At the DFT (LDA) level, C (Fd-3m) shows a low-frequency dielectric constant of 5.8. Experimentally, it has a static permittivity of 5.68 (diamond, bulk).